Calculated properties

1. GeSi7 (space group Pm), under uniaxial strain of -2.4% in the [001] direction: PET-MAD-S 1.6 (machine-learned potential) wavenumber of the lowest-lying optical phonon at the Brillouin zone centre (negative if imaginary) 94.18 1/cm
2. ZrTiPd2Si4 (zirconium titanium palladium silicide) (space group Pm): PET-OMAD-S (machine-learned potential) wavenumber of the lowest-lying optical phonon at the Brillouin zone centre (negative if imaginary) 77.93 1/cm
3. KSbO2 (space group R-3m): r2SCAN wavenumber of the lowest-lying optical phonon at the Brillouin zone centre (negative if imaginary) -205.6 1/cm
4. 1T-platinum diselenide (space group P-3m1), (0001) in-plane biaxial strain of -3%: rev-vdW-DF2 wavenumber of the lowest-lying optical phonon at the Brillouin zone centre (negative if imaginary) 170.5 1/cm
5. romarchite (tin monoxide): rVV10 wavenumber of the lowest-lying optical phonon at the Brillouin zone centre (negative if imaginary) 107.8 1/cm
6. anatase titanium dioxide: RPBE wavenumber of the lowest-lying optical phonon at the Brillouin zone centre (negative if imaginary) 68.31 1/cm
7. LaPd2Si2 (lanthanum palladium silicide) (space group I4/mmm): PBE wavenumber of the lowest-lying optical phonon at the Brillouin zone centre (negative if imaginary) 98.55 1/cm
8. GaAl3Se6 (space group R-3): SevenNet-l3i5 (machine-learned potential) wavenumber of the lowest-lying optical phonon at the Brillouin zone centre (negative if imaginary) 65.70 1/cm
9. RuSe2 (space group Pa-3): r2SCAN wavenumber of the lowest-lying optical phonon at the Brillouin zone centre (negative if imaginary) 139.3 1/cm
10. LiBiO3 (lithium bismuthate) (space group R-3), fixed LiNbO3 cell: vdW-DF-cx wavenumber of the lowest-lying optical phonon at the Brillouin zone centre (negative if imaginary) 93.00 1/cm
11. In4TeSe2S (space group P3m1): PBE+D3(BJ) wavenumber of the lowest-lying optical phonon at the Brillouin zone centre (negative if imaginary) 16.16 1/cm
12. BaFe2HfO6 (barium iron hafnium oxide) (space group P4/mmm): PET-OMat-S (machine-learned potential) wavenumber of the lowest-lying optical phonon at the Brillouin zone centre (negative if imaginary) -239.5 1/cm
13. In2CH2 (space group I-4m2): PET-OMAD-S (machine-learned potential) wavenumber of the lowest-lying optical phonon at the Brillouin zone centre (negative if imaginary) -294.6 1/cm
14. TaSe2 (tantalum diselenide), 2D slab, uniaxial Δa/a_0 = +0.75%, with a the shortest lattice vector: r2SCAN wavenumber of the lowest-lying optical phonon at the Brillouin zone centre (negative if imaginary) 134.5 1/cm
15. Al2TaNbO8 (aluminum tantalum niobium oxide) (space group Immm): MACE-MPA-0 (machine-learned potential) wavenumber of the lowest-lying optical phonon at the Brillouin zone centre (negative if imaginary) -77.15 1/cm
16. ZrCo3B2 (zirconium cobalt boride) (space group P6/mmm), under uniaxial strain of +1% in the [11-20] direction: PET-OMAD-S (machine-learned potential) wavenumber of the lowest-lying optical phonon at the Brillouin zone centre (negative if imaginary) 144.0 1/cm
17. wurtzite gallium arsenide, (10-10) in-plane biaxial strain of -2%: MACE-MPA-0 (machine-learned potential) wavenumber of the lowest-lying optical phonon at the Brillouin zone centre (negative if imaginary) 64.32 1/cm
18. GeSi3 (space group P3m1), (0001) in-plane biaxial strain of -3%: Tersoff (force field) wavenumber of the lowest-lying optical phonon at the Brillouin zone centre (negative if imaginary) 151.3 1/cm
19. Rh (rhodium) (space group P6_3/mmc): r2SCAN wavenumber of the lowest-lying optical phonon at the Brillouin zone centre (negative if imaginary) 90.63 1/cm
20. wurtzite BP (space group P63mc), at 2.5 GPa: WC wavenumber of the lowest-lying optical phonon at the Brillouin zone centre (negative if imaginary) 204.9 1/cm
21. InBiPBr, 2D slab, in-plane ε_xx = ε_yy = +2%: PBEsol wavenumber of the lowest-lying optical phonon at the Brillouin zone centre (negative if imaginary) 60.38 1/cm
22. Ga2AlAs3 (gallium aluminum arsenide) (space group Imm2), under uniaxial strain of -0.8% in the [010] direction: GFN1-xTB (tight binding) wavenumber of the lowest-lying optical phonon at the Brillouin zone centre (negative if imaginary) 60.28 1/cm
23. GaAlP2 (space group P3m1), -1.5% uniaxial strain along [11-20]: PBE wavenumber of the lowest-lying optical phonon at the Brillouin zone centre (negative if imaginary) 68.92 1/cm, one-third of the trace of the high-frequency dielectric tensor 9.234, long-wavelength index of refraction (isotropic average) 3.039
24. L10 NiFe, +1% biaxial strain in (001), no Poisson relaxation: EAM (force field) wavenumber of the lowest-lying optical phonon at the Brillouin zone centre (negative if imaginary) 193.3 1/cm